Computed values

Q: What does r2SCAN+rVV10 shifted to the HSE06 gap give for C₁₁H₁₀N₂O₅S (P1̄, triclinic)?
A: The refractive index at long wavelengths is 1.69, the electronic permittivity is 2.87, the refractive index at 589 nm is 1.72, the birefringence at long wavelengths is 0.201, the birefringence at 589 nm is 0.219 and the Abbe number is 34.

Q: What does r2SCAN+rVV10 shifted to the HSE06 gap give for C8H19NO8 (P-1)?
A: The refractive index at long wavelengths is 1.57, the electronic permittivity is 2.46, the refractive index at 589 nm is 1.58, the birefringence at long wavelengths is 0.029, the birefringence at 589 nm is 0.030 and the Abbe number is 71.